DFT results

* RbTl<sub>2</sub>F<sub>7</sub> (space group Cmmm): DFT-HSE06 mean atomic volume 17.0 Å3/atom
* Ti<sub>10</sub>Si<sub>7</sub> (space group P-31m), Ga<sub>Si</sub> defect (12-fold site), 1 in 14: HSE12s electronic density of states near the Fermi level (within about 0.4 eV) 0.553 states/eV per atom
* Sc2RhIn8 (space group P4/mmm): r2SCAN+rVV10 electronic density of states near the Fermi level (within about 0.4 eV) 0.358 states/eV per atom
* Y<sub>2</sub>AgZn<sub>4</sub>Al<sub>3</sub> (space group C222), Cd<sub>Zn</sub> defect (site 2 of 3), 1 in 12: DFT-PBEsol substitution energy 0.35 eV
* Y<sub>3</sub>Si<sub>4</sub> (space group Cmcm): DFT-PBEsol electronic density of states near the Fermi level (within about 0.4 eV) 0.385 states/eV per atom
* In<sub>4</sub>GaAl<sub>2</sub>As<sub>7</sub> (space group Cm), neutral V<sub>As</sub> defect (site 2 of 7), 42-atom cell, from the pure elements: DFT-r2SCAN (remark: doubtful) ΔE<sub>f</sub> 3.15 eV
* V<sub>2</sub>Pt<sub>9</sub>Ag (space group P4/mmm): mBEEF electronic density of states near the Fermi level (within about 0.4 eV) 0.881 states/eV per atom, degree of spin polarisation around E<sub>F</sub> 27.32 %, maximum atom-resolved spin moment 1.507 Bohr magnetons
* LaYBi (space group P4/nmm): optB88-vdW electronic density of states near the Fermi level (within about 0.4 eV) 1.033 states/eV per atom
* As<sub>2</sub>O<sub>3</sub>, Si<sub>As</sub> defect (site 2 of 2) in a sheet, 1 in 8: DFT (LDA) net μ<sub>spin</sub> per cell 1 Bohr magnetons, maximum atom-resolved spin moment 0.269 Bohr magnetons
* PtGeTe (0 0 1) (space group P2<sub>1</sub>3), 6.3 Å film: EV93 vacuum work function 3.88 eV
* Co<sub>3</sub>Ir<sub>3</sub>Cu<sub>2</sub>Al<sub>6</sub> (space group Pm): MACE-MPA-0 (machine-learned potential) formation energy per atom -0.16 eV/atom
* ScZrRuGa (1 1 0) (space group P4mm), 9.2 Å film: rev-vdW-DF2 electronic density of states near the Fermi level (within about 0.2 eV) 0.688 states/eV per atom
* Ba2GaSe (space group Cmcm): DFT-r2SCAN formation energy per atom -1.39 eV/atom
* TiCoNiCu (1 1 0) (space group P4mm), 4.2 Å film: AM05 vacuum work function 4.06 eV
* BeCd<sub>4</sub>Te<sub>5</sub> (space group I-4), Se<sub>Te</sub> defect (next to 4 Cd), 1 in 20: DFT-r2SCAN substitution energy -0.39 eV
* CoNi<sub>3</sub>Ge<sub>2</sub>Si<sub>2</sub> (space group Amm2): DFT (LDA) electronic density of states near the Fermi level (within about 0.4 eV) 0.280 states/eV per atom